First-principles data

Formula & Space group & Case & Theory & Formation energy [eV/atom] \\
\hline
Pb$_2$Pd$_3$Ba & P6/mmm & no spin & r²SCAN & -0.46 \\